Calculated properties

crystal	symmetry	method	energy of mixing ΔE_mix (reference states: Zr3SiO8 and Hf3SiO8, both in space group I-42m) [meV/atom]
Hf2ZrSiO8	I-4	MS0	1.148